{"formula": "AlInSi2S6", "sg": "P312, #149", "xc": "MACE-MPA-0+D3(BJ) (machine-learned potential)", "K_0 [GPa]": 32}
{"formula": "CaV2S4", "sg": "Pnma, #62", "xc": "PBEsol", "net magnetic moment μ [Bohr magnetons per atom]": 0.57}
{"formula": "CaZrO3", "sg": "R-3c", "xc": "r2SCANh", "computed band gap [eV]": 5.36}
{"formula": "Hf2Zr2C3O", "sg": "R-3m, #166", "case": "at p = 5 GPa", "xc": "r2SCAN", "density of states within about 0.2 eV of the Fermi energy [states/eV per atom]": 0.283}
{"formula": "SrRhHgGa2", "sg": "P4/mmm, #123", "xc": "HSE06", "computed band gap [eV]": 0.00}
{"formula": "La4PSbAs2", "sg": "Cmmm", "case": "-1.5% biaxial strain in the (001) plane", "xc": "TM", "density of states within about 0.2 eV of the Fermi energy [states/eV per atom]": 0.110}
{"formula": "ZrTiSSe3", "sg": "Pm, #6", "case": "+0.5% [001] uniaxial strain", "xc": "HSE06", "computed E_g^dir [eV]": 0.770}
{"formula": "FeRuZn6", "sg": "Cmcm, #63", "case": "+1.5% [010]/[001] shear strain", "xc": "r2SCAN", "average distance from each atom to its closest neighbor [angstrom]": 2.600, "distance from zinc to the closest atom in its first coordination shell [angstrom]": 2.570, "longest Zn–X distance (X = first-shell neighbor) [angstrom]": 2.784}
{"formula": "CaAu2Sn7", "sg": "I4/mmm", "case": "+2.25% uniaxial strain along [001], other dimensions held", "xc": "MS0", "density of states within about 0.2 eV of the Fermi energy [states/eV per atom]": 0.411}
{"formula": "LuFeNO", "sg": "P4/mmm", "case": "spins up-down-up-down", "xc": "HSE06", "remark": "doubtful", "computed band gap [eV]": 1.27}
{"formula": "Mg2Y3", "sg": "P4/mmm, #123", "case": "at p = 3 GPa", "xc": "optPBE-vdW", "remark": "doubtful", "193 nm refractive index": 1.170}
{"formula": "VPtAl", "sg": "P6_3/mmc, #194", "case": "moments aligned ferromagnetically", "xc": "optPBE-vdW", "computed band gap [eV]": 0.00}
{"formula": "Pt5Ni", "sg": "P4/mmm, #123", "case": "collinear AFM, moments changing sign from one (001) plane to the next", "xc": "HSE06", "density of states within about 0.4 eV of the Fermi energy [states/eV per atom]": 0.592, "spin polarization around the Fermi energy [%]": -32.20, "maximum site-projected spin moment [μB]": 1.306}
{"formula": "URh2Si2", "sg": "I4/mmm, #139", "xc": "PBEsol", "net magnetic moment μ [Bohr magnetons per atom]": 0.00}
{"formula": "MgBrI", "sg": "P6_3mc, #186", "case": "at p = 4 GPa", "xc": "HSE06+BSE", "refractive index n at 589 nm with electron-hole interaction": 2.241}
{"formula": "VTaS4", "sg": "P-1", "xc": "r2SCAN", "computed band gap [eV]": 0.00}
{"formula": "Nb3Mn5Co3Zn", "sg": "P3m1, #156", "xc": "LDA", "computed band gap [eV]": 0.00}
{"formula": "Co3Al2", "sg": "R-3m", "case": "+0.8% uniaxial strain along [0001]", "xc": "r2SCAN", "unit-cell edge length a [angstrom]": 4.937, "lattice parameter c [angstrom]": 18.32, "ρ_calc [g/cm³]": 5.946, "average distance from each atom to its closest neighbor [angstrom]": 2.468, "distance from aluminum to the closest atom in its first coordination shell [angstrom]": 2.468, "longest Al–X distance (X = first-shell neighbor) [angstrom]": 2.611}
{"formula": "ZrTa2Fe3", "sg": "P4/mmm", "case": "+2.4% biaxial strain in the (001) plane", "xc": "EAM (force field)", "strain energy [meV/atom]": 6.361, "average in-plane stress (tensile positive) [GPa]": 3.186}
{"formula": "BeAg2GeS4", "sg": "I-4, #82", "xc": "PBEsol", "hole effective mass (harmonic mean over directions) [m0]": 0.503, "median energy of optical excitations [eV]": 5.097}
{"formula": "Li4SnS4", "sg": "I-42m, #121", "xc": "WC", "Debye characteristic temperature from elastic data [K]": 240.7}
{"formula": "YbPd5Al2", "sg": "I4/mmm, #139", "xc": "PBEsol", "K_0 [GPa]": 145}
{"formula": "Bi4SSeTe4", "sg": "Cm", "xc": "LDA", "remark": "doubtful: it includes the strain energy of another functional's geometry", "E_form [eV per atom]": -0.22}
{"formula": "LaWO4", "sg": "Cmmm, #65", "xc": "TASK", "density of states within about 0.2 eV of the Fermi energy [states/eV per atom]": 0.383}
{"formula": "ThCr2Si2-type BaRh2As2", "case": "+2% [001] uniaxial strain", "xc": "r2SCAN", "avg. transverse strain ε_T [%]": -0.528}
{"formula": "Sc4Se3Te3", "sg": "R-3m, #166", "case": "ε_biax = -1.5% in the (0001) plane", "xc": "rev-vdW-DF2", "strain energy [meV/atom]": 3.945, "average in-plane stress (tensile positive) [GPa]": -1.453}
{"formula": "Pb3SiC6", "sg": "R3m", "xc": "rev-vdW-DF2", "density of states within about 0.2 eV of the Fermi energy [states/eV per atom]": 0.315}
{"formula": "Ca2PdGa3", "sg": "Fmmm", "xc": "r2SCAN", "volume [Å³ per atom]": 21.2}
{"formula": "C4H9PO4S", "sg": "Pc", "xc": "MACE-MPA-0+D3(BJ) (machine-learned potential)", "E_form [eV per atom]": -0.61}
{"formula": "C20H16Br2", "sg": "P-1, #2", "case": "ε_biax = -1.5% in the (001) plane", "xc": "r2SCAN+D3(BJ)", "computed E_g^dir [eV]": 3.397}
{"formula": "hexagonal ZnTiO3", "case": "ε_biax = +2% in the (0001) plane", "lab value": "unstrained ZnTiO3 (R-3): band gap = 3.1 eV", "xc": "HSEsol", "computed band gap [eV]": 4.71}
{"formula": "Ir4B", "sg": "R-3m, #166", "xc": "PET-OMAD-S (machine-learned potential)", "polycrystalline shear modulus in the Voigt-Reuss-Hill approximation [GPa]": 106.7, "Hill Young's modulus E_H [GPa]": 289.0, "second-order elastic constant C11 [GPa]": 549.3, "second-order elastic constant C12 [GPa]": 195.9, "second-order elastic constant C13 [GPa]": 247.7, "second-order elastic constant C33 [GPa]": 486.8}